DFT results

HfZrTiSiO8 (I-4m2)
functional: DFT-PBEsol
remark: doubtful: it includes the strain energy of another functional's geometry
ΔEf: -3.20 eV per atom